triclinic MgTi3O4 (P-1, no. 2) | r2SCAN+U | ρ_calc 4.49 g/cc | energy relative to competing phases 44 meV atom⁻¹
triclinic CuHg3AlO5 (P-1, no. 2) | r2SCAN+rVV10 | magnetic moment 0.00 μB/atom
spinel ZnCr2S4 (Fd-3m) | classical Monte Carlo in a field (on HSE06's couplings and r2SCAN's moments) | peak isothermal entropy change per unit volume in a 5 T field 38 mJ/(cm³ K) | maximum magnetic entropy change for a field change of 5 T 9.6 J/(kg K)
rhombohedral Hg5Ni3O8 (R-3m, no. 166) | DFT-r2SCAN | ρ_calc 9.77 g/cc | energy relative to competing phases 68 meV atom⁻¹ | cohesive energy of the solid 3.07 eV atom⁻¹
cubic MnF3 (Pm-3m, no. 221) | r2SCAN+U | bulk modulus B 112 GPa
rhombohedral CoRhS3 (R-3, no. 148) | DFT-r2SCAN | ρ_calc 5.65 g/cc | energy relative to competing phases 27 meV atom⁻¹ | cohesive energy of the solid 4.33 eV atom⁻¹
rhombohedral ZnInAsTe (R3m, no. 160) | an optimally tuned hybrid (PBE-based, with a spin-orbit correction) | min. direct gap minus Eg (optimally tuned hybrid DFT) 0.00 eV
Y2ZnGeO6 (Pca21) | DFT-r2SCAN | enthalpy of formation -2.84 eV atom⁻¹
hexagonal perovskite Ba5Ta4O15 | DFT-HSE06 | energy release (−ΔE) on reactive uptake of CO2 1.71 eV per molecule
monoclinic TiV2S7 (P21/m, no. 11) | r2SCAN+rVV10 | enthalpy of formation -1.07 eV atom⁻¹
Ti2VO5 (Cc) | r2SCAN+U | ρ_calc 4.41 g/cc | energy relative to competing phases 29 meV atom⁻¹
trigonal ZrW (P321, no. 150) | DFT-r2SCAN | ρ_calc 11.64 g/cc | energy relative to competing phases 34 meV atom⁻¹ | cohesive energy of the solid 6.90 eV atom⁻¹ | total density of states (TDOS) at EF 0.48 per eV per atom